Crystal	Space group	Case	Theory	Bulk modulus B [GPa]	experiment
YPtCu₄	F4̄3m, no. 216	-	PET-OMat-S (machine-learned potential)	126	-
Sb	Im-3m	-	DFT-PBE	61	Sb (R-3m): bulk modulus 38.3 GPa (298 K)
LiCuPbN2	P-4m2	-	DFT-PBE	86	-
Sc₇InN₈	C2/m, no. 12	-	PET-OMAD-S (machine-learned potential)	197	-
zinc-blende GaP	F-43m	at 4 GPa	DFT-PBE	94	GaP (cubic, F-43m) at ambient pressure: bulk modulus 89 GPa
ZnSiN2	R3m	-	PBE+D3(BJ)	180	-
Sn₃C₂Ge	P3m1, no. 156	-	PET-OMat-S (machine-learned potential)	74	-
rocksalt LiCl	-	-	PBE+D3	34	bulk modulus 29.7 GPa (NaCl structure, 298 K, adiabatic)
Fe₅Co₂	C2/m, no. 12	-	EAM (force field)	180	-
V₄AlTe₈	F4̄3m, no. 216	-	SevenNet-0 (machine-learned potential)	18	-
Mg₃H₄O₅	P3̄m1, no. 164	-	PBEsol+D3	82	-
CsCl-type AuMg	-	-	DFT-PBEsol	94	-